RuO2 in Pa-3, W substituting for Ru, 1 in 8 by SG4 => energy of substitution -2.35 eV
magnesium tetraboride in Pnma, substitutional Au on the B site (6-fold site), 1/32 substitution by hybrid DFT (HSE06) => energy of substitution 4.36 eV
Ti2MnIn in P4/mmm, substitutional Hg on the In site, 1/8 substitution by DFT-PBEsol => energy of substitution 0.03 eV
wakefieldite (yttrium vanadate), substitutional W on the Y site, 1/6 substitution by DFT (r2SCAN) (remark: doubtful: it includes the strain energy of another functional's geometry) => energy of substitution 8.68 eV